Simulation summary

r2SCAN+rVV10 predicts that Si-doped BaTiO3 perovskite (1 Si replacing Ti per 8 f.u.) (stress-free, space group Cm, pseudocubic axes a ≤ b ≤ c) (remark: this method missed its lab check; functionals give different space groups; the cell is polar, so this may be a frozen ferroelectric's response) has a soft-mode frequency along the a axis of 105 1/cm, an ω_soft (E ∥ b) of 105 1/cm, a frequency of the soft mode polarized along c of 177 1/cm, a soft-mode fraction of the ionic dielectric tensor component ε_ion,aa of 0.11, a relative weight of the soft mode in the phonon part of the permittivity (E ∥ b) of 0.11 and a soft-mode dielectric strength normalised to the sum over all polar phonons (E ∥ c) of 0.32.